Relaxed structures from a DFT study of Si on C's site near the interface of SiO2 on the polar faces of 4H-SiC (model 3)

They can include metastable forms and reference structures, such as a clean host or a free molecule. Learned potentials proposed many of the starting structures, and made any amorphous part.

A periodic cell (C90H8O62Si120, charge +2), relaxed in r2SCAN:
280
Lattice="11.0972 0 0 -0.4268 11.089 0 -0.2774 0.1456 26.3739" pbc="T T T"
C 8.032 0.847 0.632
C 7.146 3.829 0.65
C 4.142 4.582 0.564
C 3.288 7.566 0.575
C 5.526 9.704 0.641
C 5.041 1.591 0.651
C 1.975 2.279 0.722
C 10.132 3.083 0.682
C 1.166 5.322 0.692
C 6.334 6.778 0.74
C 0.059 0.135 0.773
C 9.312 6.039 0.782
C 0.35 8.257 0.804
C 8.528 9.045 0.825
C 2.43 10.492 0.867
Si 9.754 1.335 1.218
Si 3.745 2.845 1.16
Si 2.881 5.817 1.226
Si 4.226 10.943 1.229
Si 6.748 2.092 1.268
Si 0.728 3.603 1.251
Si 8.852 4.311 1.29
Si 5.866 5.051 1.269
Si 8.044 7.266 1.338
Si 5.031 8.005 1.272
Si 7.182 10.247 1.338
Si -0.096 6.534 1.352
Si 2.049 8.729 1.363
Si 10.248 9.525 1.402
Si 1.642 0.656 1.616
C 9.688 1.334 3.142
C 3.753 2.863 3.082
C 0.747 3.617 3.143
C 2.892 5.803 3.15
C 4.215 10.923 3.142
C 6.726 2.075 3.169
C 8.858 4.297 3.194
C 5.876 5.048 3.166
C -0.088 6.54 3.244
C 8.034 7.276 3.225
C 5.025 7.992 3.176
C 7.177 10.209 3.218
C 2.058 8.739 3.298
C 10.193 9.505 3.335
C 1.64 0.68 3.46
Si 6.328 0.347 3.832
Si 3.519 1.162 3.751
Si 0.185 1.988 3.772
Si 8.418 2.577 3.818
Si 5.465 3.333 3.789
Si 2.467 4.072 3.778
Si 10.556 4.824 3.839
Si 7.584 5.532 3.827
Si 4.597 6.266 3.815
Si 6.735 8.476 3.843
Si 0.793 9.97 3.836
Si 1.617 6.99 3.878
Si 9.729 7.746 3.897
Si 3.787 9.212 3.859
Si 8.856 10.717 3.875
Si 1.686 0.922 5.47
C 3.468 1.153 5.616
C 0.222 1.964 5.633
C 6.279 0.321 5.726
C 8.427 2.54 5.718
C 5.466 3.302 5.69
C 2.462 4.019 5.689
C 10.559 4.809 5.734
C 7.577 5.497 5.724
C 4.593 6.232 5.716
C 6.74 8.44 5.739
C 3.817 9.172 5.745
C 1.622 6.949 5.767
C 9.704 7.712 5.782
C 8.784 10.693 5.757
Si 6.718 2.043 6.345
Si 3.782 2.834 6.336
Si 9.689 1.308 6.374
Si 0.739 3.598 6.357
Si 8.858 4.266 6.356
Si 5.876 5.003 6.351
Si 2.905 5.715 6.377
Si -0.099 6.5 6.413
Si 7.994 7.196 6.388
Si 5.058 7.927 6.384
Si 7.101 10.168 6.383
Si 4.167 10.905 6.373
Si 2.228 8.545 6.509
Si 9.896 9.401 6.525
Si 0.827 10.244 6.601
C 1.537 0.321 8.235
C 9.708 1.246 8.243
C 6.705 1.993 8.221
C 3.713 2.713 8.204
C 0.744 3.461 8.23
C 8.859 4.221 8.232
C 5.844 4.947 8.232
C 4.132 10.858 8.249
C 2.879 5.668 8.263
C -0.101 6.434 8.291
C 7.986 7.16 8.267
C 5.003 7.893 8.271
C 7.126 10.111 8.267
C 2.067 8.563 8.393
C 10.045 9.339 8.406
Si 2.007 2.179 8.82
Si 7.142 3.722 8.842
Si 7.985 0.751 8.869
Si 4.989 1.495 8.867
Si 10.127 2.968 8.873
Si 4.135 4.429 8.891
Si 1.176 5.186 8.922
Si 9.28 5.942 8.904
Si 6.29 6.663 8.895
Si 5.421 9.62 8.901
Si 3.328 7.348 8.989
Si 0.305 8.129 9.004
Si 8.366 8.852 8.998
Si 2.47 10.305 8.961
Si 10.486 11.071 8.977
C 7.983 0.726 10.736
C 4.977 1.485 10.744
C 10.125 2.948 10.745
C 7.143 3.712 10.7
C 2.013 2.204 10.757
C 4.124 4.428 10.776
C 1.162 5.187 10.812
C 9.298 5.942 10.783
C 6.297 6.664 10.765
C 5.417 9.604 10.78
C 2.44 10.35 10.833
C 3.295 7.364 10.875
C 0.316 8.16 10.9
C 8.408 8.85 10.887
C 10.523 11.102 10.864
Si 6.701 1.979 11.292
Si 8.859 4.201 11.326
Si 5.851 4.933 11.325
Si 1.581 0.501 11.448
Si 9.639 1.253 11.448
Si 0.721 3.454 11.399
Si 5.012 7.87 11.43
Si 7.123 10.098 11.424
Si 4.156 10.848 11.415
Si 3.732 2.717 11.451
Si 2.858 5.638 11.505
Si -0.104 6.423 11.492
Si 7.996 7.103 11.482
Si 2.038 8.638 11.528
Si 10.116 9.383 11.557
C 6.693 1.956 13.096
C 8.885 4.209 13.144
C 5.833 4.943 13.135
C 1.584 0.544 13.324
C 0.694 3.466 13.278
C 5.015 7.843 13.293
C 7.115 10.075 13.289
C 4.171 10.845 13.288
C 9.59 1.259 13.362
C 3.762 2.734 13.428
C -0.077 6.439 13.4
C 8.006 7.062 13.4
C 2.066 8.678 13.447
C 2.849 5.627 13.45
C 10.133 9.416 13.506
Si 6.301 0.299 13.799
Si 3.337 0.985 13.924
Si 0.219 1.752 13.852
Si 8.259 2.61 13.875
Si 5.621 3.255 13.896
Si 10.497 4.71 13.899
Si 7.513 5.217 13.906
Si 4.616 6.098 13.89
Si 6.722 8.315 13.884
Si 2.367 3.866 14.048
Si 9.699 7.634 14.049
Si 3.839 9.124 13.99
Si 8.755 10.623 14.027
Si 1.637 6.95 14.058
Si 0.791 9.951 14.091
C 7.136 3.679 15.12
O 6.429 0.539 15.408
O 3.403 0.827 15.543
O 0.068 1.832 15.461
O 10.196 4.78 15.524
O 4.848 5.908 15.496
H 9.696 7.601 15.53
O 6.686 8.229 15.506
O 4.209 9.127 15.615
O 2.026 3.593 15.674
O 1.774 7.158 15.685
O 1.013 10.21 15.728
O 8.435 10.65 15.654
H 7.14 3.673 16.206
Si 0.99 2.61 16.536
Si 5.526 8.729 16.527
Si 7.09 11.086 16.481
Si 2.396 0.141 16.61
Si 10.497 4.852 17.116
Si 4.699 6.021 17.097
Si 1.86 6.718 17.245
O 1.683 1.411 17.348
O 6.274 9.939 17.306
O 7.907 1.191 17.474
O -0.016 3.397 17.525
O 0.576 5.844 17.504
O 3.165 5.82 17.501
O 5.172 7.516 17.531
O 5.527 4.857 17.821
O 2.749 10.524 17.818
O 9.308 5.478 18.026
O 1.838 7.831 18.416
Si 7.616 1.666 18.971
O 7.056 3.177 19.024
Si 5.744 4.098 19.23
Si 9.633 6.269 19.436
O 10.513 7.648 19.408
Si 2.599 10.534 19.433
O 4.486 3.169 19.646
O 6.554 0.675 19.706
Si 0.913 8.221 19.703
O 9.016 1.62 19.787
O 1.17 9.83 19.822
O 3.853 9.622 19.93
O 8.191 6.677 20.02
O 3.082 0.938 20.079
O 10.442 5.176 20.343
O 6.001 5.21 20.375
O 5.889 7.869 20.518
Si 3.869 2.176 20.777
Si 6.787 6.557 20.796
Si 4.795 8.938 21.048
O 1.355 7.635 21.163
Si 6.303 0.597 21.317
Si 9.066 1.723 21.389
O 5.05 1.54 21.694
O 2.952 3.054 21.779
O 9.399 3.226 21.842
Si 10.374 4.511 21.81
O 5.604 10.155 21.776
O 10.17 0.72 22.013
O 7.635 1.226 22.002
O 2.793 5.719 22.101
O 3.823 8.141 22.06
Si 2.468 7.298 22.282
O 0.706 4.132 22.444
O 7.135 6.418 22.383
Si 2.306 4.265 22.615
O 9.695 5.609 22.769
O 8.764 9.691 23.267
Si 8.306 6.042 23.415
Si 9.524 11.111 23.436
O 2.012 7.645 23.852
O -0.111 11.047 24.134
O 2.725 4.233 24.21
O 8.71 7.322 24.309
Si 8.103 8.782 24.425
O 9.064 0.885 24.479
O 7.839 4.958 24.503
O 6.496 8.665 24.546
O 7.141 2.488 24.639
O 5.315 4.229 24.578
O 5.978 11.156 24.63
O 4.098 6.488 24.746
O 3.975 9.184 24.663
Si 3.175 7.805 25.01
Si 7.603 1.051 25.144
Si 3.94 4.901 25.062
Si 6.788 3.947 25.159
Si 5.41 9.728 25.152
Si 0.835 0.447 25.559
O 1.377 2.018 25.697
O 8.607 9.469 25.808
O 1.753 10.608 25.825
H 4.787 1.71 25.926
H 9.858 3.255 25.956
H 0.831 5.504 25.967
H 6.087 6.927 26.019
H 9.066 6.208 26.066
H 0.073 8.421 26.079

A periodic cell (C90H8O62Si120, charge +2), relaxed in HSE06:
280
Lattice="11.0972 0 0 -0.4268 11.089 0 -0.2774 0.1456 26.3739" pbc="T T T"
C 3.31 7.452 0.529
C 4.135 4.485 0.584
C 0.054 0.053 0.726
C 8.047 0.781 0.667
C 5.044 1.518 0.694
C 1.971 2.19 0.714
C 10.139 3.005 0.729
C 7.143 3.753 0.673
C 1.165 5.213 0.735
C 6.326 6.695 0.742
C 0.344 8.157 0.744
C 5.517 9.638 0.664
C 9.306 5.955 0.785
C 8.505 8.965 0.783
C 2.429 10.405 0.801
Si 3.731 2.749 1.211
Si 2.885 5.724 1.229
Si 9.782 1.256 1.264
Si 6.752 2.019 1.298
Si 0.735 3.493 1.323
Si 8.853 4.232 1.31
Si 5.857 4.969 1.282
Si -0.097 6.446 1.344
Si 8.035 7.19 1.323
Si 5.028 7.927 1.264
Si 2.069 8.623 1.26
Si 10.226 9.433 1.327
Si 7.182 10.177 1.347
Si 4.204 10.878 1.259
Si 1.647 0.553 1.574
C 3.735 2.756 3.149
C 2.102 8.606 3.143
C 9.743 1.266 3.202
C 6.738 2.014 3.196
C 0.758 3.491 3.222
C 8.862 4.228 3.212
C 5.867 4.972 3.18
C 2.902 5.712 3.156
C -0.089 6.453 3.243
C 8.02 7.204 3.215
C 5.028 7.926 3.175
C 10.16 9.4 3.225
C 7.175 10.153 3.228
C 4.178 10.882 3.191
C 1.637 0.552 3.377
Si 0.823 9.824 3.631
Si 6.312 0.294 3.834
Si 8.448 2.502 3.83
Si 5.449 3.252 3.804
Si 2.47 3.991 3.806
Si 10.569 4.728 3.848
Si 7.579 5.463 3.822
Si 4.597 6.204 3.806
Si 1.629 6.918 3.815
Si 6.734 8.423 3.825
Si 3.769 9.154 3.804
Si 3.364 1.055 3.87
Si 0.32 1.79 3.894
Si 9.719 7.679 3.859
Si 8.886 10.644 3.853
C 6.292 0.3 5.732
C 8.444 2.508 5.732
C 5.464 3.271 5.71
C 2.467 3.994 5.72
C 10.567 4.754 5.747
C 7.566 5.456 5.724
C 4.591 6.214 5.716
C 1.612 6.916 5.731
C 6.729 8.426 5.729
C 3.772 9.177 5.723
C 3.386 1.112 5.763
C 0.311 1.841 5.784
C 9.659 7.642 5.76
Si 0.714 9.953 5.822
C 8.826 10.656 5.759
Si 5.876 4.976 6.349
Si 9.713 1.288 6.395
Si 6.731 2.027 6.351
Si 3.789 2.814 6.377
Si 0.753 3.557 6.396
Si 8.861 4.239 6.358
Si 2.92 5.675 6.377
Si -0.116 6.462 6.397
Si 7.973 7.155 6.374
Si 5.062 7.907 6.373
Si 7.119 10.153 6.379
Si 4.178 10.917 6.39
Si 1.709 0.828 6.535
Si 2.306 8.415 6.493
Si 9.879 9.309 6.546
C 6.715 2.027 8.229
C 8.866 4.256 8.236
C 5.854 4.995 8.233
C 9.71 1.288 8.262
C 3.73 2.794 8.257
C 0.757 3.536 8.281
C 2.873 5.737 8.261
C -0.102 6.489 8.277
C 7.995 7.208 8.256
C 4.998 7.944 8.254
C 2.002 8.71 8.288
C 7.139 10.146 8.263
C 4.152 10.906 8.261
C 1.607 0.623 8.381
C 10.081 9.418 8.388
Si 7.151 3.76 8.842
Si 7.998 0.791 8.875
Si 5 1.556 8.885
Si 10.139 3.016 8.888
Si 4.155 4.499 8.909
Si 1.165 5.255 8.932
Si 9.283 5.984 8.895
Si 6.301 6.71 8.886
Si 5.432 9.674 8.9
Si 2.459 10.447 8.941
Si 10.969 0.08 8.964
Si 2.043 2.339 8.987
Si 3.327 7.42 8.954
Si 0.288 8.195 8.975
Si 8.39 8.912 8.989
C 7.99 0.779 10.739
C 7.149 3.767 10.697
C 4.979 1.55 10.759
C 10.138 3.005 10.759
C 4.132 4.507 10.788
C 1.161 5.261 10.818
C 9.304 5.999 10.771
C 6.301 6.727 10.751
C 3.28 7.451 10.836
C 5.425 9.664 10.773
C 2.441 10.422 10.818
C 10.968 0.081 10.858
C 2.039 2.324 10.866
C 0.322 8.225 10.875
C 8.423 8.91 10.873
Si 6.709 2.034 11.292
Si 8.867 4.259 11.32
Si 5.863 4.997 11.319
Si 9.65 1.309 11.448
Si 0.721 3.539 11.439
Si 5.015 7.936 11.405
Si 7.133 10.155 11.413
Si 4.158 10.909 11.408
Si 1.591 0.583 11.46
Si 3.755 2.8 11.502
Si 2.854 5.712 11.497
Si -0.103 6.493 11.486
Si 8.005 7.164 11.467
Si 2.031 8.719 11.514
Si 10.129 9.454 11.541
C 6.701 2.014 13.094
C 8.892 4.272 13.133
C 5.843 5.004 13.124
C 1.592 0.612 13.33
C 0.69 3.543 13.305
C 5.01 7.897 13.265
C 7.12 10.127 13.273
C 4.175 10.903 13.279
C 9.594 1.321 13.362
C 2.85 5.696 13.437
C -0.077 6.508 13.392
C 8.011 7.117 13.377
C 2.067 8.744 13.43
C 3.786 2.803 13.461
C 10.139 9.479 13.485
Si 6.309 0.353 13.785
Si 3.346 1.044 13.932
Si 0.222 1.818 13.856
Si 8.266 2.674 13.865
Si 5.639 3.319 13.898
Si 10.493 4.78 13.905
Si 7.521 5.277 13.89
Si 4.62 6.153 13.874
Si 6.724 8.367 13.855
Si 1.637 7.019 14.048
Si 9.699 7.702 14.03
Si 3.843 9.181 13.973
Si 8.76 10.68 14.011
Si 2.373 3.932 14.055
Si 0.792 10.017 14.081
C 7.15 3.746 15.104
O 6.437 0.578 15.392
O 3.407 0.857 15.546
O 0.074 1.892 15.461
O 10.172 4.845 15.523
O 4.845 5.944 15.475
H 9.682 7.675 15.509
O 6.687 8.258 15.471
O 4.221 9.159 15.592
O 8.439 10.687 15.634
O 2.035 3.651 15.674
O 1.774 7.229 15.671
O 0.999 10.268 15.714
H 7.153 3.739 16.188
Si 0.998 2.669 16.531
Si 5.535 8.752 16.5
Si 7.094 11.114 16.46
Si 2.383 0.187 16.606
Si 10.493 4.906 17.11
Si 4.695 6.049 17.077
Si 1.854 6.777 17.229
O 1.69 1.468 17.337
O 6.284 9.96 17.273
O 7.898 1.215 17.455
O -0.007 3.458 17.514
O 0.567 5.907 17.467
O 3.157 5.878 17.473
O 5.189 7.538 17.5
O 5.495 4.866 17.797
O 2.705 10.545 17.814
O 9.313 5.51 18.037
O 1.825 7.864 18.419
Si 7.599 1.675 18.953
O 7.036 3.185 18.997
Si 5.727 4.108 19.205
O 10.511 7.663 19.425
Si 2.581 10.54 19.43
Si 9.621 6.293 19.453
O 4.473 3.182 19.635
O 6.532 0.688 19.679
Si 0.909 8.231 19.718
O 8.998 1.6 19.759
O 1.161 9.837 19.844
O 3.835 9.625 19.909
O 8.177 6.714 20.008
O 3.074 0.944 20.062
O 5.997 5.227 20.334
O 10.403 5.2 20.372
O 5.876 7.878 20.499
Si 3.858 2.181 20.76
Si 6.774 6.569 20.777
Si 4.78 8.943 21.025
O 1.362 7.622 21.161
Si 6.287 0.602 21.288
Si 9.064 1.676 21.362
O 5.042 1.549 21.669
O 5.584 10.163 21.744
O 2.929 3.039 21.758
O 9.439 3.164 21.805
Si 10.356 4.483 21.814
O 10.137 0.645 21.98
O 7.621 1.22 21.971
O 3.819 8.133 22.034
O 2.809 5.69 22.067
Si 2.484 7.265 22.265
O 0.701 4.148 22.43
O 7.115 6.404 22.358
Si 2.299 4.252 22.6
O 9.628 5.503 22.813
O 8.787 9.617 23.246
Si 8.246 5.995 23.42
Si 9.524 11.048 23.413
O 2.057 7.56 23.844
O -0.102 11.034 24.089
O 2.702 4.199 24.192
O 8.687 7.267 24.301
Si 8.091 8.731 24.398
O 9.056 0.787 24.469
O 7.705 4.963 24.515
O 6.486 8.636 24.52
O 5.266 4.03 24.62
O 7.228 2.441 24.665
O 4.149 6.37 24.729
O 3.993 9.094 24.675
O 5.965 11.122 24.679
Si 3.228 7.69 24.993
Si 3.931 4.794 25.073
Si 7.623 0.986 25.176
Si 6.762 3.864 25.185
Si 5.407 9.679 25.17
Si 0.837 0.411 25.526
O 1.368 1.984 25.698
O 8.564 9.412 25.786
O 1.767 10.584 25.771
H 4.78 1.646 25.969
H 9.892 3.172 26.005
H 0.829 5.348 26.011
H 6.07 6.838 26.022
H 0.044 8.286 26.02
H 9.054 6.118 26.068

A periodic cell (C90H8O62Si120, charge +1, net moment 1 μB), relaxed in HSE06:
280
Lattice="11.0972 0 0 -0.4268 11.089 0 -0.2774 0.1456 26.3739" pbc="T T T"
C 3.296 7.462 0.537
C 4.129 4.493 0.587
C 0.042 0.06 0.719
C 8.038 0.785 0.67
C 5.036 1.524 0.695
C 1.961 2.198 0.702
C 10.131 3.013 0.731
C 7.138 3.76 0.676
C 1.158 5.222 0.737
C 6.316 6.702 0.746
C 0.334 8.166 0.744
C 5.508 9.642 0.665
C 9.299 5.963 0.788
C 8.495 8.974 0.777
C 2.418 10.415 0.798
Si 3.721 2.754 1.212
Si 2.876 5.733 1.24
Si 9.776 1.263 1.268
Si 6.744 2.024 1.304
Si 0.73 3.501 1.325
Si 8.849 4.24 1.318
Si 5.851 4.977 1.289
Si 8.028 7.199 1.326
Si 5.018 7.933 1.275
Si 2.054 8.637 1.277
Si 10.211 9.44 1.33
Si 4.191 10.882 1.265
Si -0.102 6.456 1.352
Si 7.173 10.18 1.353
Si 1.638 0.568 1.566
C 3.728 2.763 3.148
C 9.736 1.272 3.202
C 6.732 2.018 3.197
C 0.753 3.501 3.222
C 8.858 4.235 3.215
C 5.862 4.978 3.183
C 2.895 5.722 3.161
C -0.093 6.463 3.245
C 8.014 7.21 3.216
C 5.018 7.932 3.181
C 2.085 8.623 3.152
C 10.146 9.409 3.206
C 7.165 10.158 3.23
C 4.169 10.885 3.192
C 1.629 0.57 3.355
Si 0.795 9.854 3.65
Si 6.302 0.296 3.838
Si 8.444 2.506 3.834
Si 5.443 3.257 3.808
Si 2.466 3.998 3.812
Si 7.575 5.47 3.827
Si 4.59 6.21 3.815
Si 1.624 6.934 3.832
Si 6.727 8.427 3.832
Si 3.754 9.159 3.821
Si 3.352 1.058 3.868
Si 0.318 1.797 3.893
Si 10.567 4.738 3.852
Si 9.717 7.693 3.859
Si 8.879 10.646 3.854
C 6.285 0.3 5.735
C 8.441 2.51 5.734
C 5.462 3.271 5.712
C 2.47 3.993 5.724
C 10.567 4.76 5.749
C 7.566 5.458 5.727
C 4.591 6.213 5.722
C 1.622 6.907 5.744
C 6.729 8.423 5.734
C 3.781 9.167 5.736
C 3.381 1.108 5.763
C 0.308 1.849 5.782
C 9.662 7.646 5.76
Si 0.737 9.93 5.819
C 8.816 10.658 5.758
Si 6.727 2.026 6.349
Si 5.873 4.979 6.35
Si 9.713 1.287 6.389
Si 3.782 2.809 6.373
Si 0.752 3.559 6.391
Si 8.862 4.242 6.356
Si 2.912 5.683 6.378
Si -0.109 6.47 6.392
Si 7.977 7.161 6.371
Si 5.053 7.915 6.374
Si 7.117 10.154 6.375
Si 4.169 10.909 6.387
Si 1.694 0.816 6.518
Si 2.261 8.456 6.509
Si 9.889 9.323 6.531
C 6.718 2.022 8.231
C 8.87 4.252 8.237
C 5.86 4.989 8.236
C 9.714 1.284 8.26
C 3.735 2.786 8.257
C 0.762 3.531 8.281
C 2.883 5.729 8.27
C -0.095 6.485 8.279
C 8.002 7.202 8.258
C 5.006 7.935 8.263
C 2.04 8.672 8.34
C 7.143 10.141 8.264
C 4.155 10.898 8.264
C 1.612 0.611 8.375
C 10.091 9.412 8.383
Si 7.155 3.756 8.839
Si 8.002 0.785 8.87
Si 5.002 1.546 8.881
Si 10.145 3.011 8.883
Si 4.157 4.494 8.905
Si 1.175 5.251 8.927
Si 9.292 5.982 8.89
Si 6.305 6.708 8.883
Si 5.435 9.664 8.897
Si 2.461 10.426 8.94
Si 10.976 0.072 8.956
Si 2.047 2.327 8.977
Si 3.326 7.421 8.967
Si 0.308 8.193 8.972
Si 8.401 8.908 8.98
C 7.997 0.773 10.738
C 7.157 3.76 10.698
C 4.986 1.542 10.76
C 10.145 2.999 10.758
C 4.14 4.498 10.79
C 1.17 5.255 10.821
C 9.312 5.992 10.771
C 6.31 6.72 10.754
C 5.431 9.656 10.776
C 2.447 10.415 10.823
C 10.975 0.074 10.856
C 2.045 2.315 10.864
C 3.296 7.436 10.855
C 0.329 8.219 10.879
C 8.431 8.904 10.871
Si 6.716 2.027 11.287
Si 8.875 4.253 11.315
Si 5.87 4.99 11.315
Si 9.658 1.302 11.44
Si 0.729 3.533 11.433
Si 5.022 7.926 11.409
Si 7.139 10.147 11.408
Si 4.164 10.901 11.405
Si 1.599 0.575 11.455
Si 3.762 2.792 11.495
Si 2.865 5.705 11.498
Si -0.094 6.487 11.48
Si 8.013 7.158 11.461
Si 2.042 8.708 11.512
Si 10.137 9.447 11.535
C 6.709 2.008 13.092
C 8.9 4.266 13.132
C 5.85 4.998 13.125
C 1.599 0.605 13.33
C 0.699 3.536 13.304
C 5.023 7.892 13.273
C 7.129 10.122 13.273
C 4.183 10.896 13.282
C 9.601 1.315 13.359
C 2.858 5.687 13.445
C -0.069 6.501 13.392
C 8.02 7.112 13.377
C 2.076 8.737 13.436
C 3.793 2.796 13.462
C 10.146 9.473 13.485
Si 6.317 0.347 13.782
Si 3.353 1.037 13.93
Si 0.23 1.811 13.851
Si 8.274 2.667 13.859
Si 5.646 3.313 13.894
Si 10.502 4.774 13.9
Si 7.53 5.271 13.886
Si 4.628 6.149 13.873
Si 6.735 8.361 13.855
Si 1.644 7.011 14.047
Si 9.707 7.695 14.026
Si 3.852 9.174 13.973
Si 8.768 10.675 14.006
Si 2.381 3.925 14.054
Si 0.799 10.009 14.078
C 7.158 3.739 15.102
O 6.444 0.573 15.392
O 3.412 0.852 15.547
O 0.079 1.882 15.458
O 10.19 4.845 15.523
O 4.854 5.943 15.477
H 9.692 7.668 15.506
O 6.703 8.258 15.475
O 4.23 9.153 15.597
O 8.449 10.687 15.634
O 2.04 3.643 15.678
O 1.766 7.216 15.676
O 1.003 10.261 15.716
H 7.162 3.732 16.186
Si 1.002 2.66 16.527
Si 5.548 8.751 16.498
Si 7.103 11.112 16.456
Si 2.386 0.181 16.602
Si 10.503 4.897 17.109
Si 4.704 6.052 17.075
Si 1.857 6.77 17.232
O 1.692 1.46 17.338
O 6.295 9.958 17.275
O 7.907 1.21 17.458
O -0.007 3.445 17.512
O 0.583 5.885 17.491
O 3.169 5.885 17.481
O 5.206 7.537 17.503
O 5.5 4.864 17.796
O 2.708 10.541 17.814
O 9.32 5.507 18.032
O 1.822 7.862 18.418
Si 7.602 1.673 18.953
O 7.035 3.182 18.997
Si 5.726 4.104 19.202
Si 9.623 6.286 19.45
O 10.509 7.659 19.428
Si 2.581 10.537 19.428
O 4.471 3.178 19.629
O 6.535 0.686 19.678
Si 0.909 8.228 19.719
O 8.999 1.609 19.766
O 1.16 9.835 19.843
O 3.835 9.623 19.911
O 8.175 6.703 20.005
O 3.07 0.942 20.061
O 5.993 5.221 20.333
O 10.405 5.191 20.367
O 5.878 7.873 20.505
Si 3.853 2.181 20.757
Si 6.774 6.561 20.779
Si 4.78 8.941 21.028
O 1.363 7.623 21.162
Si 6.285 0.604 21.287
Si 9.06 1.683 21.37
O 5.035 1.546 21.665
O 5.586 10.164 21.739
O 2.927 3.044 21.752
O 9.438 3.171 21.815
Si 10.359 4.488 21.817
O 10.125 0.644 21.983
O 7.612 1.234 21.968
O 3.817 8.134 22.034
O 2.806 5.695 22.068
Si 2.481 7.269 22.273
O 0.703 4.15 22.431
O 7.116 6.387 22.357
Si 2.302 4.255 22.605
O 9.638 5.527 22.802
O 8.76 9.621 23.24
Si 8.249 5.991 23.423
Si 9.507 11.048 23.421
O 2.044 7.57 23.845
O -0.12 11.031 24.09
O 2.711 4.199 24.191
O 8.665 7.272 24.299
Si 8.06 8.734 24.393
O 9.037 0.802 24.459
O 7.735 4.934 24.504
O 6.455 8.628 24.5
O 5.274 4.071 24.615
O 7.19 2.433 24.669
O 4.128 6.384 24.728
O 3.972 9.104 24.676
O 5.959 11.114 24.675
Si 3.21 7.703 25.008
Si 3.929 4.808 25.084
Si 7.608 0.985 25.185
Si 6.762 3.868 25.193
Si 5.392 9.677 25.176
Si 0.825 0.419 25.527
O 1.352 1.996 25.679
O 8.524 9.428 25.771
O 1.758 10.596 25.766
H 4.774 1.65 25.971
H 9.883 3.18 26.007
H 0.823 5.36 26.013
H 6.057 6.846 26.025
H 0.038 8.293 26.02
H 9.052 6.122 26.072
